crystal  system  theory  remark  log_10 K (25 °C)
displacement of 6 H2O from [Zr(OH)2(H2O)6]²⁺(aq) by C10H16N2O8(aq) to form [Zr(C10H14N2O8)(H2O)2]²⁺(aq)  ligand, in any protonation state: ethylenediaminetetraacetate  LC-ωPBE-D3(BJ)/SMD//B3LYP-D4 with no outer waters  not checked against measurements, and ωB97M-V/SMD's mean absolute error on binding constants is 9.3 log units  25.2
equilibrium in water between reactants [WO3(OH)]⁻ + C4H6O5 and products [WO2(C4H4O5)(OH)]⁻ + H2O  ligand, in any protonation state: L-malate  ωB97M-V/C-PCM//B3LYP-D4 with no outer waters  not checked against measurements, and ωB97M-V/SMD's mean absolute error on binding constants is 9.3 log units  10.5